Computed values

r2SCAN+rVV10 predicts that a free-standing (111) film of 6 cation layers cut from cubic (fluorite, Fm-3m) CeO2 (1×2 cell, bare, doped with 2 Y for Ce and 1 O vacancy per 102 Å² cell, dopants in the middle layers) (remark: not checked against measurements; the k-mesh can miss a band edge) has an E$_{vac}$ − E$_{VBM}$ at the surface with the higher E$_{vac}$ of 6.62 eV, a depth of the valence band maximum below the lower of the two surface vacuum levels of 6.50 eV, an E$_{EA}$ on the high-vacuum-level side of the film of 4.56 eV, a χ (surface with lower E$_{vac}$) of 4.45 eV and a calculated band gap E$_g$ (counting any surface states) of 2.06 eV.
r2SCAN+rVV10 gives a free-standing (001) film of 6 cation layers cut from monoclinic (P21/c) Hf0.5Zr0.5O2 (Hf and Zr in alternate planes, 2×1 cell, bare, doped with 2 La for Hf and 1 O vacancy per 53 Å² cell, dopants in the second cation layer at the face with the lower vacuum level before doping) (remark: not checked against measurements; the doped film is only metastable; the k-mesh can miss a band edge) a surface ionization energy, face with the higher undoped-film vacuum level of 7.92 eV, an ionization potential, face with the lower vacuum level before doping of 6.61 eV, an electron affinity at the face with the higher vacuum level before doping of 3.95 eV, an electron affinity at the face with the lower pre-doping vacuum level of 2.64 eV and a calculated band gap E$_g$ (counting any surface states) of 3.97 eV.
r2SCAN+rVV10 predicts that a free-standing (010) slab of polar orthorhombic (Pca21) Hf$_{0.5}$Zr$_{0.5}$O$_2$ with 6 cation layers (polar axis c, Hf and Zr in alternate planes, 2×1 cell, bare, doped with 2 N for O and 1 O vacancy per 53 Å² cell, dopants in the outermost cation layer) (remark: not checked against measurements; the k-mesh can miss a band edge) has an ionization energy of the surface near the dopants of 7.24 eV, a VBM depth below the far-side vacuum level of 7.92 eV, a χ (dopant-side surface) of 3.49 eV, an E$_{EA}$ at the face opposite the dopant side of 4.17 eV and a calculated band gap E$_g$ (counting any surface states) of 3.75 eV.
one-shot HSE06 on r2SCAN+rVV10 orbitals and geometries predicts that an unsupported (001) nanosheet comprising 6 cationic layers of antipolar Pbca-HfO$_2$ (indexed on a 10.0 × 5.2 × 5.0 Å cell, bare, doped with 1 Al for Hf and 1 interstitial H per 52 Å² cell, dopants in the outermost cation layer) (remark: not checked against measurements; the k-mesh can miss a band edge) has an ionization energy of the surface near the dopants of 6.85 eV, a VBM depth below the far-side vacuum level of 7.84 eV, a χ (dopant-side surface) of 1.91 eV, an E$_{EA}$ at the face opposite the dopant side of 2.90 eV and a calculated band gap E$_g$ (counting any surface states) of 4.94 eV.
r2SCAN+rVV10 gives a free-standing (10-10) film of 6 cation layers cut from wurtzite (P63mc) ZnO (2×1 cell, bare, doped with 1 In for Zn and 1 N for O per 34 Å² cell, dopants in the second cation layer) (remark: not checked against measurements; the k-mesh can miss a band edge) an ionization energy of the surface near the dopants of 5.81 eV, a VBM depth below the far-side vacuum level of 5.82 eV, a χ (dopant-side surface) of 4.86 eV, an E$_{EA}$ at the face opposite the dopant side of 4.87 eV and a calculated band gap E$_g$ (counting any surface states) of 0.95 eV.
r2SCAN+rVV10 predicts that an isolated AlN(10-10) slab of 6 cation planes built from the P6_3mc wurtzite phase (3×2 cell, bare, doped with 1 In for Al per 92 Å² cell, dopants in the outermost cation layer) (remark: not checked against measurements; the k-mesh can miss a band edge) has an ionization energy of the surface near the dopants of 5.68 eV, a VBM depth below the far-side vacuum level of 5.85 eV, a χ (dopant-side surface) of 3.52 eV, an E$_{EA}$ at the face opposite the dopant side of 3.68 eV and a calculated band gap E$_g$ (counting any surface states) of 2.17 eV.
one-shot HSE06 on r2SCAN+rVV10 orbitals and geometries gives a free-standing (001) slab of polar orthorhombic (Pca21) HfO$_2$ with 2 cation layers (polar axis c, with 2 H2O taken up on each face per 26 Å² cell) (remark: not checked against measurements; it may have no barrier to the lower form; sensitive to the arrangement of H; only metastable; the k-mesh can miss a band edge) an ionisation energy E$_I$ on the P+ side of 6.13 eV, an E$_{vac}$ − E$_{VBM}$ at the negative polar surface of 6.52 eV, an electron affinity (positive polarization face) of 0.71 eV, an electron affinity (negative polarization face) of 1.10 eV and a calculated band gap E$_g$ (counting any surface states) of 5.43 eV.
r2SCAN+rVV10 predicts that a free-standing (100) film of 6 cation layers cut from rutile (P42/mnm) TiO2 (2×2 cell, with 5 HF taken up on each face per 54 Å² cell) (remark: not checked against measurements; some molecules are loosely bound and turn easily; sensitive to the arrangement of H; the k-mesh can miss a band edge) has an IP (average of both sides) of 7.33 eV, an electron affinity averaged over both surfaces of 4.87 eV and a calculated band gap E$_g$ (counting any surface states) of 2.46 eV.
one-shot HSE06 on r2SCAN+rVV10 orbitals and geometries gives a vacuum-separated Hf$_{0.5}$Zr$_{0.5}$O$_2$ (001) slab containing 6 cation layers and constructed from the monoclinic structure (space group P21/c) (Hf and Zr in alternate planes, 2×1 cell, bare, doped with 1 Ce for Hf per 53 Å² cell, dopants in the second cation layer at the face with the lower vacuum level before doping) (remark: not checked against measurements; the k-mesh can miss a band edge) a surface ionization energy, face with the higher undoped-film vacuum level of 8.59 eV, an ionization potential, face with the lower vacuum level before doping of 8.10 eV, an electron affinity at the face with the higher vacuum level before doping of 3.99 eV, an electron affinity at the face with the lower pre-doping vacuum level of 3.51 eV and a calculated band gap E$_g$ (counting any surface states) of 4.59 eV.
r2SCAN+rVV10 predicts that a free-standing (010) slab of polar orthorhombic (Pca21) HfO$_2$ with 6 cation layers (polar axis c, 2×1 cell, bare, doped with 2 Y for Hf and 1 O vacancy per 53 Å² cell, dopants in the outermost cation layer at the face with the higher vacuum level before doping) (remark: not checked against measurements; the k-mesh can miss a band edge) has a surface ionization energy, face with the higher undoped-film vacuum level of 6.35 eV, an ionization potential, face with the lower vacuum level before doping of 8.12 eV, an electron affinity at the face with the higher vacuum level before doping of 2.60 eV, an electron affinity at the face with the lower pre-doping vacuum level of 4.37 eV and a calculated band gap E$_g$ (counting any surface states) of 3.75 eV.
one-shot HSE06 on r2SCAN+rVV10 orbitals and geometries gives a vacuum-separated Hf$_{0.5}$Zr$_{0.5}$O$_2$ (101) slab containing 6 cation planes and constructed from the tetragonal structure (space group P42/nmc) (indexed on a 3.6 × 3.6 × 5.2 Å cell, Hf and Zr in alternate planes, bare, doped with 2 Sm for Hf and 1 O vacancy per 45 Å² cell, dopants in the middle layers) (remark: not checked against measurements; the doped film is only metastable; the k-mesh can miss a band edge; 4f levels left out) an E$_{vac}$ − E$_{VBM}$ at the surface with the higher E$_{vac}$ of 7.89 eV, a depth of the valence band maximum below the lower of the two surface vacuum levels of 7.38 eV, an E$_{EA}$ on the high-vacuum-level side of the film of 2.68 eV, a χ (surface with lower E$_{vac}$) of 2.16 eV and a calculated band gap E$_g$ (counting any surface states) of 5.22 eV.
r2SCAN+rVV10 predicts that an unsupported (11-20)-oriented slab of 8 cation layers from the P-3m1 hexagonal polymorph of La$_2$O$_3$ (indexed on a 3.9 × 3.9 × 6.1 Å cell, with 4 H2O taken up on each face per 41 Å² cell) (remark: not checked against measurements; some molecules are loosely bound and turn easily; sensitive to the arrangement of H; the k-mesh can miss a band edge) has an E$_{vac}$ − E$_{VBM}$ at the surface with the higher E$_{vac}$ of 5.62 eV, a depth of the valence band maximum below the lower of the two surface vacuum levels of 5.44 eV, an E$_{EA}$ on the high-vacuum-level side of the film of 1.36 eV, a χ (surface with lower E$_{vac}$) of 1.18 eV and a calculated band gap E$_g$ (counting any surface states) of 4.26 eV.
r2SCAN+rVV10 gives an isolated slab of 4 cation layers cleaved from bulk rutile GeO$_2$ (P42/mnm) along the (110) plane (2×1 cell, with 2 HCl taken up on each face per 36 Å² cell) (remark: the same calculation in HSE06 missed its lab check; sensitive to the arrangement of H; the k-mesh can miss a band edge) an IE from the bulk valence band edge (two-face mean) of 7.88 eV.
r2SCAN+rVV10 predicts that a vacuum-separated Hf$_{0.5}$Zr$_{0.5}$O$_2$ (-111) slab containing 6 cation layers and constructed from the monoclinic structure (space group P21/c) (Hf and Zr in alternate planes, with 2 H2O taken up on each face, doped with 2 Gd for Hf and 1 O vacancy per 44 Å² cell, dopants in the middle layers) (remark: not checked against measurements; sensitive to the arrangement of H; the k-mesh can miss a band edge; 4f levels left out) has a surface ionization energy, face with the higher undoped-film vacuum level of 6.63 eV, an ionization potential, face with the lower vacuum level before doping of 6.13 eV, an electron affinity at the face with the higher vacuum level before doping of 2.78 eV, an electron affinity at the face with the lower pre-doping vacuum level of 2.27 eV and a calculated band gap E$_g$ (counting any surface states) of 3.86 eV.
r2SCAN+rVV10 predicts that a free-standing (101) slab of polar orthorhombic (Pca21) ZrO$_2$ with 8 cation layers (polar axis c, with 3 NH3 taken up on each face per 37 Å² cell) (remark: the same calculation in HSE06 missed its lab check; it may have no barrier to the lower form; sensitive to the arrangement of H; only metastable; the k-mesh can miss a band edge) has an ionisation energy I from bulk E$_v$ at the surface with negative bound charge of 5.39 eV.
r2SCAN+rVV10 gives a vacuum-separated ZrO$_2$ (-111) slab containing 6 cation layers and constructed from the monoclinic structure (space group P21/c) (bare, doped with 1 Mg for Zr and 1 O vacancy per 44 Å² cell, dopants in the outermost cation layer) (remark: not checked against measurements; the k-mesh can miss a band edge) an ionization energy of the surface near the dopants of 6.60 eV, a VBM depth below the far-side vacuum level of 6.85 eV, a χ (dopant-side surface) of 2.70 eV, an E$_{EA}$ at the face opposite the dopant side of 2.94 eV and a calculated band gap E$_g$ (counting any surface states) of 3.91 eV.
r2SCAN+rVV10 predicts that an isolated slab of 6 cation layers cleaved from bulk rutile GeO$_2$ (P42/mnm) along the (110) plane (2×1 cell, bare, doped with 2 La for Ge and 1 O vacancy per 36 Å² cell, dopants in the second cation layer) (remark: not checked against measurements; the k-mesh can miss a band edge) has an ionization energy of the surface near the dopants of 6.59 eV, a VBM depth below the far-side vacuum level of 8.19 eV, a χ (dopant-side surface) of 4.88 eV, an E$_{EA}$ at the face opposite the dopant side of 6.48 eV and a calculated band gap E$_g$ (counting any surface states) of 1.70 eV.
r2SCAN+rVV10 predicts that a free-standing (100) slab of polar orthorhombic (Pca21) Hf$_{0.5}$Zr$_{0.5}$O$_2$ with 6 cation layers (polar axis c, Hf and Zr in alternate planes, 1×2 cell, bare, doped with 2 Ga for Hf and 1 O vacancy per 51 Å² cell, dopants in the outermost cation layer at the face with the lower vacuum level before doping) (remark: not checked against measurements; the doped film is only metastable; the k-mesh can miss a band edge) has a surface ionization energy, face with the higher undoped-film vacuum level of 7.59 eV, an ionization potential, face with the lower vacuum level before doping of 7.64 eV, an electron affinity at the face with the higher vacuum level before doping of 3.54 eV, an electron affinity at the face with the lower pre-doping vacuum level of 3.60 eV and a calculated band gap E$_g$ (counting any surface states) of 4.04 eV.
r2SCAN+rVV10 predicts that a free-standing (001) slab of polar orthorhombic (Pca21) HfO$_2$ with 6 cation layers (polar axis c, 1×2 cell, with 2 × (OH⁻ added on the positive face and H⁺ added on the negative face), doped with 2 Lu for Hf and 1 O vacancy per 52 Å² cell, dopants in the outermost cation layer at the polarization's negative face) (remark: not checked against measurements; sensitive to the arrangement of H; the k-mesh can miss a band edge; 4f levels left out) has an E$_{vac}$ − E$_{VBM}$ at the negative polar surface of 6.57 eV, an electron affinity (positive polarization face) of 2.37 eV, an electron affinity (negative polarization face) of 2.23 eV and a calculated band gap E$_g$ (counting any surface states) of 4.34 eV.
r2SCAN+rVV10 predicts that a vacuum-separated ZrO$_2$ (-111) slab containing 6 cation layers and constructed from the monoclinic structure (space group P21/c) (bare, doped with 1 Ta for Zr and 1 N for O per 44 Å² cell, dopants in the outermost cation layer) (remark: not checked against measurements; the k-mesh can miss a band edge) has an ionization energy of the surface near the dopants of 6.64 eV, a VBM depth below the far-side vacuum level of 6.84 eV, a χ (dopant-side surface) of 2.80 eV, an E$_{EA}$ at the face opposite the dopant side of 3.00 eV and a calculated band gap E$_g$ (counting any surface states) of 3.84 eV.
r2SCAN+rVV10 predicts that a free-standing (-111) film of 6 cation layers cut from monoclinic (P21/c) ZrO2 (bare, doped with 1 Sn for Zr per 44 Å² cell, dopants in the middle layers) (remark: not checked against measurements; the k-mesh can miss a band edge) has an IP (average of both sides) of 6.85 eV, an electron affinity averaged over both surfaces of 3.15 eV and a calculated band gap E$_g$ (counting any surface states) of 3.70 eV.
r2SCAN+rVV10 predicts that a vacuum-separated ZrO$_2$ (101) slab containing 6 cation planes and constructed from the tetragonal structure (space group P42/nmc) (indexed on a 3.6 × 3.6 × 5.2 Å cell, with 2 H2O taken up on each face, doped with 1 Si for Zr per 45 Å² cell, dopants in the middle layers) (remark: not checked against measurements; sensitive to the arrangement of H; the k-mesh can miss a band edge) has an IP (average of both sides) of 6.85 eV, an electron affinity averaged over both surfaces of 2.25 eV and a calculated band gap E$_g$ (counting any surface states) of 4.59 eV.
r2SCAN+rVV10 gives a free-standing (0001) film of 7 cation layers cut from wurtzite (P63mc) ZnO (2×2 cell, with 2 × (OH⁻ added on the positive face and H⁺ added on the negative face), doped with 1 Be for Zn per 36 Å² cell, dopants in the outermost cation layer at the polarization's negative face) (remark: not checked against measurements; sensitive to the arrangement of H; the k-mesh can miss a band edge) an ionisation energy E$_I$ on the P+ side of 4.25 eV, an E$_{vac}$ − E$_{VBM}$ at the negative polar surface of 4.61 eV, an electron affinity (positive polarization face) of 2.96 eV, an electron affinity (negative polarization face) of 3.33 eV and a calculated band gap E$_g$ (counting any surface states) of 1.29 eV.
one-shot HSE06 on r2SCAN+rVV10 orbitals and geometries gives a vacuum-separated Hf$_{0.5}$Zr$_{0.5}$O$_2$ (101) slab containing 6 cation planes and constructed from the tetragonal structure (space group P42/nmc) (indexed on a 3.6 × 3.6 × 5.2 Å cell, Hf and Zr in alternate planes, bare, doped with 2 Nd for Hf and 1 O vacancy per 45 Å² cell, dopants in the middle layers) (remark: not checked against measurements; includes the doped film's leaving its phase; the k-mesh can miss a band edge; 4f levels left out) an E$_{vac}$ − E$_{VBM}$ at the surface with the higher E$_{vac}$ of 7.70 eV, a depth of the valence band maximum below the lower of the two surface vacuum levels of 7.26 eV, an E$_{EA}$ on the high-vacuum-level side of the film of 2.38 eV, a χ (surface with lower E$_{vac}$) of 1.94 eV and a calculated band gap E$_g$ (counting any surface states) of 5.32 eV.
one-shot HSE06 on r2SCAN+rVV10 orbitals and geometries gives a vacuum-separated Hf$_{0.5}$Zr$_{0.5}$O$_2$ (-111) slab containing 6 cation layers and constructed from the monoclinic structure (space group P21/c) (Hf and Zr in alternate planes, with 2 H2O taken up on each face, doped with 1 Ge for Hf per 44 Å² cell, dopants in the middle layers) (remark: not checked against measurements; sensitive to the arrangement of H; the k-mesh can miss a band edge) a surface ionization energy, face with the higher undoped-film vacuum level of 7.29 eV, an ionization potential, face with the lower vacuum level before doping of 7.23 eV, an electron affinity at the face with the higher vacuum level before doping of 2.10 eV, an electron affinity at the face with the lower pre-doping vacuum level of 2.05 eV and a calculated band gap E$_g$ (counting any surface states) of 5.19 eV.
r2SCAN+rVV10 gives an unsupported (0001)-oriented slab of 6 cation layers from the P-3m1 hexagonal polymorph of La$_2$O$_3$ (indexed on a 3.9 × 3.9 × 6.1 Å cell, 2×2 cell, bare, doped with 1 Al for La per 53 Å² cell, dopants in the second cation layer) (remark: not checked against measurements; the k-mesh can miss a band edge) an ionization energy of the surface near the dopants of 5.71 eV, a VBM depth below the far-side vacuum level of 5.10 eV, a χ (dopant-side surface) of 1.91 eV, an E$_{EA}$ at the face opposite the dopant side of 1.29 eV and a calculated band gap E$_g$ (counting any surface states) of 3.80 eV.
one-shot HSE06 on r2SCAN+rVV10 orbitals and geometries gives a vacuum-separated ZrO$_2$ (001) slab containing 6 cation layers and constructed from the monoclinic structure (space group P21/c) (2×1 cell, bare, doped with 2 In for Zr and 1 O vacancy per 54 Å² cell, dopants in the middle layers) (remark: not checked against measurements; the doped film is only metastable; the k-mesh can miss a band edge) an E$_{vac}$ − E$_{VBM}$ at the surface with the higher E$_{vac}$ of 8.87 eV, a depth of the valence band maximum below the lower of the two surface vacuum levels of 8.55 eV, an E$_{EA}$ on the high-vacuum-level side of the film of 4.08 eV, a χ (surface with lower E$_{vac}$) of 3.76 eV and a calculated band gap E$_g$ (counting any surface states) of 4.79 eV.
one-shot HSE06 on r2SCAN+rVV10 orbitals and geometries predicts that a vacuum-separated Hf$_{0.5}$Zr$_{0.5}$O$_2$ (101) slab containing 6 cation planes and constructed from the tetragonal structure (space group P42/nmc) (indexed on a 3.6 × 3.6 × 5.2 Å cell, Hf and Zr in alternate planes, with 2 H2O taken up on each face, doped with 1 Sr for Hf and 1 O vacancy per 45 Å² cell, dopants in the middle layers) (remark: not checked against measurements; sensitive to the arrangement of H; the k-mesh can miss a band edge) has a surface ionization energy, face with the higher undoped-film vacuum level of 7.70 eV, an ionization potential, face with the lower vacuum level before doping of 7.48 eV, an electron affinity at the face with the higher vacuum level before doping of 1.94 eV, an electron affinity at the face with the lower pre-doping vacuum level of 1.71 eV and a calculated band gap E$_g$ (counting any surface states) of 5.77 eV.
one-shot HSE06 on r2SCAN+rVV10 orbitals and geometries gives an isolated AlN(0001) slab of 7 cation planes built from the P6_3mc wurtzite phase (2×2 cell, with 3 × (OH⁻ added on the positive face and H⁺ added on the negative face), doped with 1 Y for Al per 33 Å² cell, dopants in the middle layers) (remark: not checked against measurements; sensitive to the arrangement of H; the k-mesh can miss a band edge) an ionisation energy E$_I$ on the P+ side of 6.02 eV, an E$_{vac}$ − E$_{VBM}$ at the negative polar surface of 4.33 eV, an electron affinity (positive polarization face) of 2.50 eV, an electron affinity (negative polarization face) of 0.82 eV and a calculated band gap E$_g$ (counting any surface states) of 3.51 eV.
r2SCAN+rVV10 gives a free-standing (110) film of 6 cation layers cut from rutile (P42/mnm) TiO2 (2×1 cell, bare, doped with 1 Ta for Ti and 1 N for O per 38 Å² cell, dopants in the outermost cation layer) (remark: not checked against measurements; the k-mesh can miss a band edge) an ionization energy of the surface near the dopants of 7.15 eV, a VBM depth below the far-side vacuum level of 7.43 eV, a χ (dopant-side surface) of 5.00 eV, an E$_{EA}$ at the face opposite the dopant side of 5.28 eV and a calculated band gap E$_g$ (counting any surface states) of 2.15 eV.
r2SCAN+rVV10 gives a vacuum-separated ZrO$_2$ (-111) slab containing 6 cation layers and constructed from the monoclinic structure (space group P21/c) (bare, doped with 2 Sc for Zr and 1 O vacancy per 44 Å² cell, dopants in the outermost cation layer) (remark: not checked against measurements; the k-mesh can miss a band edge) an ionization energy of the surface near the dopants of 6.12 eV, a VBM depth below the far-side vacuum level of 6.85 eV, a χ (dopant-side surface) of 2.22 eV, an E$_{EA}$ at the face opposite the dopant side of 2.94 eV and a calculated band gap E$_g$ (counting any surface states) of 3.90 eV.